Simulation summary

With DFT-PBEsol, we obtain for S substituting for Cl in Ba2H2O2ClI in P3m1 (1 in 4) a total spin moment per cell of 0.955 μ_B and a largest atomic spin magnetic moment of 0.338 μ_B.
Calculations on Ru_Sn in L12 Pd3Sn (1 out of 8) with PBEsol+SOC (remark: doubtful: the moment doesn't fit the electron count, so bands are partly filled on this k-mesh) yield a total spin moment per cell of 3.781 μ_B, a largest atomic spin magnetic moment of 2.152 μ_B and a largest orbital moment magnitude on any atom of 0.074 μ_B.
With TPSS, we obtain for Cu_Ti in TiO2-II (25% Cu-doped) a total spin moment per cell of 1 μ_B and a largest atomic spin magnetic moment of 0.490 μ_B.
With DFT-PBEsol, we obtain for a neutral At vacancy (next to 3 K and 3 Rb) in Rb2KAt3 in P-3m1 (24-atom cell) (remark: doubtful: the moment doesn't fit the electron count, so bands are partly filled on this k-mesh) a total spin moment per cell of 0.889 μ_B and a largest atomic spin magnetic moment of 0.024 μ_B.
With DFT (r2SCAN), we obtain for Sn substituting for P in RbAlPH in P63mc (1 in 18) a total spin moment per cell of 1 μ_B and a largest atomic spin magnetic moment of 0.253 μ_B.
With DFT (r2SCAN), we obtain for V_Os[0] in monoclinic OsClBr3 in No. 9 (30-atom simulation cell) a total spin moment per cell of 12 μ_B and a largest atomic spin magnetic moment of 1.605 μ_B.
With DFT-PBEsol, we obtain for V_Na[0] in trigonal Cs2NaMnH6 in No. 164 (60-atom simulation cell) a total spin moment per cell of 13 μ_B and a largest atomic spin magnetic moment of 2.004 μ_B.
With DFT (r2SCAN), we obtain for In substituting for Sn in ilmenite CdSnO3 in R-3 (1 in 8) a total spin moment per cell of 1 μ_B and a largest atomic spin magnetic moment of 0.103 μ_B.
Calculations on a neutral Se-on-V antisite in MoVSe4 in Pmma (24-atom cell) with r2SCAN+rVV10 (remark: doubtful) yield a total spin moment per cell of 2.442 μ_B.
Calculations on Co_Ga (site 1 of 2) in hexagonal Ga2S3 (1 out of 12) with DFT (r2SCAN) yield a total spin moment per cell of 4 μ_B and a largest atomic spin magnetic moment of 2.492 μ_B.
Calculations on a neutral Li vacancy in LiMnAsO5 in P-1 (32-atom cell) with mBEEF (remark: doubtful: a reported test of magnetic order or of stability may not show what is said of it) yield a total spin moment per cell of 1 μ_B.
Calculations on Ge_Al in orthorhombic SrAl2S4 in No. 66 (1 out of 12) with r2SCAN+D3(BJ) yield a total spin moment per cell of 1 μ_B and a largest atomic spin magnetic moment of 0.197 μ_B.
With AM05, we obtain for Ir_Cd in wurtzite CdS in No. 186 (1 out of 18) a total spin moment per cell of 3.001 μ_B and a largest atomic spin magnetic moment of 1.629 μ_B.
With r2SCAN+rVV10, we obtain for V_B[0] (4-fold site) in rhombohedral K3B6O10Cl in No. 160 (60-atom simulation cell) a total spin moment per cell of 3 μ_B and a largest atomic spin magnetic moment of 0.546 μ_B.
With AM05+U, we obtain for W_V in monoclinic LaVO4 in No. 14 (1 out of 4) a total spin moment per cell of 1.001 μ_B and a largest atomic spin magnetic moment of 0.933 μ_B.
With DFT (r2SCAN), we obtain for Bi substituting for Mg in wurtzite MgSe in P63mc (1 in 24) a total spin moment per cell of 1 μ_B and a largest atomic spin magnetic moment of 0.376 μ_B.